SrNb$_4$O$_{11}$ (P6$_3$22) / r²SCAN / closest Nb–O contact distance 1.96 Å / closest Sr–O contact distance 2.53 Å
aluminium vanadate (P6$_3$mc) / r²SCAN / closest V–O contact distance 1.70 Å / closest Al–O contact distance 1.74 Å
double perovskite Ca2FeOsO6 (P21/c) / r²SCAN+U / closest Os–O contact distance 1.96 Å / closest Fe–O contact distance 2.01 Å / closest Ca–O contact distance 2.31 Å
SnTaF7 (P21/m) / r²SCAN+rVV10 / closest Ta–F contact distance 1.88 Å / closest Sn–F contact distance 2.22 Å
Ca$_3$Ga$_2$O$_6$ (I4/mmm) / r²SCAN / closest Ga–O contact distance 1.85 Å / closest Ca–O contact distance 2.23 Å
CrSnAsO$_6$ (P4$_2$nm) / r²SCAN+U / closest As–O contact distance 1.84 Å / closest Cr–O contact distance 1.98 Å / closest Sn–O contact distance 2.04 Å
Na$_4$MgSi$_2$Se$_6$ (C2) / r²SCAN / closest Si–Se contact distance 2.27 Å / closest Mg–Se contact distance 2.77 Å / closest Na–Se contact distance 2.91 Å
PtSnTe (Pca21) / r²SCAN / closest Pt–Sn contact distance 2.68 Å / closest Pt–Te contact distance 2.73 Å
ordered CdSe$_{0.5}$S$_{0.5}$ (I$\bar{4}$2d) / r²SCAN+rVV10 / closest Cd–S contact distance 2.54 Å / closest Cd–Se contact distance 2.64 Å
h-BTO / r²SCAN / closest Ti–O contact distance 1.95 Å / closest Ba–O contact distance 2.81 Å
ScZr$_9$O$_{20}$ (P1) / r²SCAN / closest Zr–O contact distance 2.05 Å / closest Sc–O contact distance 2.07 Å
Rh$_3$Bi$_2$S$_2$ (C2/m) / r²SCAN / closest Rh–S contact distance 2.29 Å / closest Rh–Bi contact distance 2.70 Å
K$_2$BaMo$_2$O$_8$ (R$\bar{3}$m) / r²SCAN / closest Mo–O contact distance 1.76 Å / closest K–O contact distance 2.68 Å / closest Ba–O contact distance 2.74 Å
Bi2S3 (R-3m) / r²SCAN+rVV10 / closest Bi–S contact distance 2.73 Å
NaSrP (P$\bar{6}$2m) / r²SCAN+rVV10 / closest Na–P contact distance 2.90 Å / closest Sr–P contact distance 3.17 Å
BaCl$_2$·H$_2$O (Pnma) / r²SCAN / closest O–H contact distance 0.97 Å / closest H–Cl contact distance 2.25 Å / closest Ba–O contact distance 2.83 Å
MgCr$_2$F$_{12}$ (P$\bar{1}$) / r²SCAN+U+rVV10 / closest Cr–F contact distance 1.70 Å / closest Mg–F contact distance 1.97 Å
Ba$_2$SrZr$_2$O$_7$ (I4/mmm) / r²SCAN / closest Zr–O contact distance 2.08 Å / closest Ba–O contact distance 2.64 Å / closest Sr–O contact distance 2.91 Å
Li4Be3(AsO4)3Cl (P-43n) / r²SCAN / closest Be–O contact distance 1.63 Å / closest As–O contact distance 1.69 Å / closest Li–O contact distance 1.96 Å / closest Li–Cl contact distance 2.44 Å
B$_{13}$N$_2$ (C2/m) / r²SCAN / closest B–N contact distance 1.45 Å / NN B–B separation 1.70 Å
Ba$_2$IrO$_4$ (I4/mmm) / r²SCAN / closest Ir–O contact distance 2.01 Å / closest Ba–O contact distance 2.68 Å
CuGa2AsS2 (I-4m2) / r²SCAN / closest Cu–S contact distance 2.30 Å / closest Ga–S contact distance 2.34 Å / closest Ga–As contact distance 2.41 Å
ordered CaTe$_{0.8}$Se$_{0.2}$ (Immm) / r²SCAN+rVV10 / closest Ca–Se contact distance 3.01 Å / closest Ca–Te contact distance 3.12 Å
NbPSe (Immm) / r²SCAN / NN P–P separation 2.29 Å / closest Nb–P contact distance 2.60 Å / closest Nb–Se contact distance 2.70 Å